Simulation summary

adsorbate-free Ru(0001), surface Ru atom (bonded to H and 9 Ru; level with the adsorbate-free surface's top heavy atom; one of 6 alike) beside reacted AsH3 (split into As (on Ru) and 3 × H (on Ru)), surface concentration Γ = 0.99 nm⁻² | RPBE ΔSCF on r2SCAN+rVV10 geometries (remark: its lab check passed, but had no case like this; other products may be lower) | Ru 3d5/2 binding energy (referenced to the Fermi level, calibrated to one measured line): 279.70 eV | Ru 3d5/2 CLS relative to the substrate component: -0.29 eV